Simulation summary

The W–H complex (W_Hf–H_i) in m-HfO2 (net spin 1 μB at charge 0 and 2 μB at charge -1) was studied in DFT-r2SCAN (remark: this method missed its lab check), where its transition level above valence band (0/-1) equals 3.96 eV and its transition level below conduction band (0/-1) equals 0.62 eV.

Within DFT-HSE06, N_O near the a-Al2O3/a-InGaZn4O7 interface (0.3 Å into the amorphous Al2O3 from interface 1, at a site bonded to 1 Al + 1 Ga + 2 Zn, Fermi level at the VBM of amorphous InGaZn4O7, against N2 molecules and O2 molecules) (remark: one site in one model; includes a wider rearrangement of the stack; not converged with the cell's size; not checked against measurements) is found to have a formation energy (charge +4) of 0.08 eV, a formation energy (charge +3) of 1.61 eV and a formation energy (charge +2) of 2.27 eV.

One Ar atom in InGaZnO4 (amorphous) (at one cell's bottleneck, centred 1.95 Å from the nearest atom of the undisturbed glass, closest contact Ar to O 2.51 Å, at the transition state) was studied in r2SCAN+rVV10 (remark: a learned potential made the glass; bonds of the glass change; the gas only turns or shifts at the saddle; the barrier is only a lower bound for its path; a lower path may be missing; the top is approximate, as no saddle converged), where its Bader charge of Ar equals -0.05 e, its largest displacement of an atom of the glass equals 0.80 Å, its strain energy of the glass equals 1.36 eV and its strain energy that stays once the gas is removed equals 0.18 eV.

interstitial hydrogen near the GeO2/Ge(110) heterointerface (1.8 Å into the amorphous GeO2 from interface 2, bonded to 1 O at charge +1, bonded to 1 O at charge -1) was studied in DFT-HSE06 (remark: one site in one model; one charge is only metastable; the H stays a proton, with its electrons on the stack's own atoms; its depth differs with its charge; this method missed its lab check), where its transition level above valence band of Ge (+1/0) equals 0.98 eV, its transition level below conduction band of Ge (+1/0) equals -0.31 eV, its transition level above valence band of amorphous GeO2 (+1/0) equals 4.35 eV, its transition level below conduction band of amorphous GeO2 (+1/0) equals 0.83 eV, its transition level above valence band of Ge (+1/-1) equals 0.77 eV and its transition level below conduction band of Ge (+1/-1) equals -0.10 eV.